Simulation summary

The (010) surface of Ca3Pd2Au [Cmmm] (7.4 Å film) was studied in PBEsol, where its work function Φ equals 3.1 eV.
Tantalum on the zirconium site (Ta$_\text{Zr}$) in ZrI$_2$Cl [Ama2] (1/8 substitution) was studied in r2SCAN+D3(BJ) (remark: doubtful), where its D(E) averaged from about 0.4 eV below to about 0.4 eV above E$_F$ equals 0.463 states/eV per atom.
Within r²SCAN, Ta$_2$Pd$_9$Zn [P4/mmm] is found to have a D(E) averaged from about 0.4 eV below to about 0.4 eV above E$_F$ of 0.418 states/eV per atom.
A neutral niobium vacancy defect (Va$_\text{Nb}$) (site 3 of 3) in Nb$_3$WV$_2$C$_6$ [Pm] (24-site supercell) was studied in HSE06, where its D(E) averaged from about 0.4 eV below to about 0.4 eV above E$_F$ equals 0.273 states/eV per atom.
Within PET-OMAD-S (machine-learned potential), scandium on the calcium site (Sc$_\text{Ca}$) (12-fold site) in Ca$_3$Pd$_9$B$_2$Ge [P$\bar{3}$] (1/9 substitution) is found to have a substitution energy E$_{sub}$ of -0.9 eV.
Ba$_2$Ge$_6$Te$_7$Se [Cm] was studied in r²SCAN, where its directional harmonic mean hole mass ⟨1/m$_h$*⟩⁻¹ equals 0.189 m₀.
CdSbO$_3$ [R3] was studied in r²SCAN, where its incompressibility equals 122 GPa.
KLi$_2$As [R$\bar{3}$m] was studied in r²SCAN, where its computed maximum gap around the Fermi energy equals 0.897 eV and its computed energy separation between the highest filled and lowest empty states equals 0.897 eV.
Within r²SCAN, silver on the cadmium site (Ag$_\text{Cd}$) (site 1 of 2) in Ba$_2$Cd$_2$Sb$_3$ [C2/m] (Ag doping level: 25%) is found to have a unit-cell edge length a of 18.33 angstrom, a cell length b of 4.791 angstrom, a length of lattice vector c of 13.56 angstrom, an average distance from the dopant site to its 4 nearest neighbors of 2.935 angstrom and a change in average atomic volume of -0.853 %.
Within r²SCAN, CoAuSn$_6$ [R$\bar{3}$] is found to have a D(E) averaged from about 0.2 eV below to about 0.2 eV above E$_F$ of 0.504 states/eV per atom.
Arsenic on the indium site (As$_\text{In}$) in Ni$_3$In [P6$_3$/mmc] (1/6 substitution) was studied in HSE06 (remark: doubtful), where its net magnetic moment of the simulation cell (spin only) equals 9.339 Bohr magnetons.
Within r2SCANh, La$_2$ZnPtO$_6$ [C2/m] is found to have a computed maximum gap around the Fermi energy of 3.015 eV and a computed energy separation between the highest filled and lowest empty states of 3.015 eV.
Within PET-OMat-S (machine-learned potential), YbAgIn$_2$ [Cmcm] is found to have a formation energy from the elements of -0.3 eV/atom.
Within mBEEF, FeIr$_3$Ga$_2$ [P4/mmm] is found to have a net spin moment of 0.7 μB per atom.
Within r2SCAN+rVV10, a neutral sulfur vacancy defect (Vac$_\text{S}$) (next to 1 Cr and 2 In) in a sheet of InCrS$_3$ (20-site supercell) (remark: doubtful) is found to have a conduction band minimum below the vacuum level of 5.5 eV.
Within PBEsol, an Y$_4$SnC$_2$Bi(11$\bar{2}$0) slab [P$\bar{6}$m2] (3.6 Å thick layer) is found to have a computed bandgap energy of 0.0 eV.
A thin film exposing the (11$\bar{2}$0) face of FrLuS$_2$ (ca. 8 Å thick, in the ordered crystal's own setting, outermost Fr sites occupied by Rb) was studied in HSE06, where its computed bandgap energy equals 3.2 eV.
a MnNi$_3$Ga(001) slab [C2/c] (8.2 Å thick layer) was studied in HSE06, where its net spin moment equals 1.2 μB per atom.
Na substituting for Co in CoSn2 [I4/mcm] (1 in 8) was studied in PBEsol, where its substitution energy E$_{sub}$ equals 1.4 eV.
a Li$_6$S$_2$Se(101) slab [I4/mmm] (4.0 Å thick layer) was studied in LDA, where its ionisation energy equals 5.1 eV.
Mo5Se8Te2 [Cm] was studied in LDA, where its computed direct gap E$_g$,dir equals 1.333 eV.
Carbon on the boron site (C$_\text{B}$) in Hf$_4$In$_2$BN [P$\bar{3}$m1] (1/4 substitution) was studied in r2SCAN+SOC, where its D(E) averaged from about 0.4 eV below to about 0.4 eV above E$_F$ equals 0.337 states/eV per atom.
Within PBEsol, arsenic on the tellurium site (As$_\text{Te}$) in AgInSeTe [R3m] (1/7 substitution) is found to have a substitution energy E$_{sub}$ of 0.6 eV.
Within r²SCAN, rhodium on the copper site (Rh$_\text{Cu}$) in 2H beta-CuCNS (1/8 substitution) is found to have a unit-cell edge length a of 3.757 angstrom, a length of lattice vector c of 11.00 angstrom, a mean nearest-neighbor distance d$_{NN}$ of the dopant site of 2.050 angstrom and a change in average atomic volume of -0.872 %.